Formula & Symmetry & System & Method & Remark & Energy difference ΔE with respect to the P63/mmc phase [meV per atom] \\
\hline
InS & F-43m & - & DFT-LDA & doubtful: it includes the strain energy of another functional's geometry & 320.4 \\
alpha-NaS & P-62m & - & TPSS & doubtful: it includes the strain energy of another functional's geometry & 4.23 \\
cubic NZr & - & - & PW91 & doubtful: it includes the strain energy of another functional's geometry & -51.44 \\
rhombohedral BaTiO3 & R3m & - & SevenNet-0+D3(BJ) (machine-learned potential) & - & -9.89 \\
CuSe & P4/nmm & - & revPBE & doubtful: it includes the strain energy of another functional's geometry & 68.62 \\
MgZn2 & C2/c & - & revTPSS & doubtful: it includes the strain energy of another functional's geometry & 119.9 \\
BaCO3 & C2/m & - & PBE+D3 & doubtful: it includes the strain energy of another functional's geometry & -61.75 \\
C & R-3m & started as R-3m (form 1) & AIREBO (force field) & doubtful: it includes the strain energy of another functional's geometry & 0.84 \\